r2SCAN+U run on monoclinic Ni4Ca5NaO12 in No. 5 finished: calculated least direct gap = 0.55 eV
r2SCAN+U run on monoclinic VCr2O6 in No. 8 finished: volume = 9.7 Å³/atom
hybrid DFT (HSE06) run on monoclinic B2SF4 in No. 5 finished: calculated least direct gap = 6.69 eV
DFT (r2SCAN) run on orthorhombic Ti2Y2Si3 in No. 62 finished: calculated band gap = 0.00 eV
r2SCAN+rVV10 run on rhombohedral SnIn2Te in No. 160 finished: net moment = 0.00 μB/atom
r2SCAN+rVV10 run on orthorhombic Sn2AlSe5F in No. 25 finished: net moment = 0.00 μB/atom
DFT (r2SCAN) run on tetragonal CuLaSrN2 in No. 107 finished: density = 5.90 g/cm³, energy above competing phases = -12 meV/atom, cohesive energy = 4.79 eV/atom
r2SCAN+U run on monoclinic Fe8Zn3CaO16 in No. 5 finished: net moment = 1.07 μB/atom
DFT (r2SCAN) run on rhombohedral Al5CaP3 in No. 160 finished: energy of formation = -0.51 eV/atom
DFT (r2SCAN) run on monoclinic Ga2Mg6O9 in No. 12, spin-restricted finished: volume = 9.7 Å³/atom
DFT (r2SCAN) run on K5GeO3(NH)(NH2) in P-1 finished: density = 2.58 g/cm³, cohesive energy = 3.45 eV/atom
r2SCAN+U run on triclinic TiFeCu4O6 in No. 2 finished: net moment = 0.00 μB/atom
DFT (r2SCAN) run on trigonal Fe3YLi2Te6 in No. 162 finished: density = 5.79 g/cm³, energy above competing phases = 138 meV/atom, cohesive energy = 3.50 eV/atom, states at Fermi level = 0.55 per eV per atom
r2SCAN+U run on monoclinic TiScMnO5 in No. 4 finished: net moment = 0.00 μB/atom
DFT (r2SCAN) run on tetragonal AgClF in No. 76 finished: largest altermagnetic splitting = 0.27 eV, mean altermagnetic splitting = 0.095 eV, lead of the best altermagnetic order over the best other = -2.5 meV per magnetic atom
DFT (r2SCAN) run on GeRuO3 in P21/c finished: net moment = 0.00 μB/atom